First-principles data

crystal & space group & system & method & remark & defect formation enthalpy ΔH_f [eV] & lab value \\
\hline
WMoN2 & P3m1 & neutral N vacancy (site 4 of 4), 32-atom cell, from the pure elements & LDA & doubtful: it includes the strain energy of another functional's geometry & 2.35 & - \\
HfZrO4 & Pmn21, #31 & Hf_Zr^{0} center, 24-atom supercell, elemental reference states & LDA & doubtful: it includes the strain energy of another functional's geometry & -0.30 & - \\
RbKTiCl6 & F-43m & neutral K-on-Rb antisite, 36-atom cell, from the pure elements & PBEsol & - & 0.13 & - \\
Bi4P2Te5Se & P3m1, #156 & Vac_Bi^{0} center (site 1 of 4), 36-atom supercell, elemental reference states & PW91 & - & 1.59 & - \\
SnSi7C8 & Cm, #8 & Vac_Si^{0} center (site 5 of 7), 32-atom supercell, elemental reference states & TPSS & doubtful: it includes the strain energy of another functional's geometry & 6.96 & - \\
Li2FeNiO4 & I-4m2 & neutral Ni vacancy, 32-atom cell, from the pure elements & PBEsol & doubtful & 0.72 & - \\
WMoSe2Te2 & P-6m2 & neutral Se vacancy, 24-atom cell, from the pure elements & r2SCAN+rVV10 & doubtful: it includes the strain energy of another functional's geometry & 4.08 & - \\
BiSbTe3 & - & Bi_Sb^{0} center in a sheet, 20-atom supercell, elemental reference states & PET-OMat-S (machine-learned potential) & - & -0.24 & - \\
tetragonal BaTiO3 & - & Vac_Ba^{0} center, 30-atom supercell, elemental reference states & PBE & - & 8.57 & - \\
HfTiN2 & C2, #5 & Vac_Hf^{0} center (site 3 of 3), 36-atom supercell, elemental reference states & r²SCAN & doubtful & 2.10 & - \\
B20 CoSi & P213 & neutral Co vacancy, 32-atom cell, Co-rich & PBEsol & - & 1.59 & - \\
Ni & - & Vac_Ni^{0} center, 27-atom supercell, elemental reference states & PBE & - & 1.52 & Ni (fcc, Fm-3m): vacancy formation energy = 1.63 eV (quenching) \\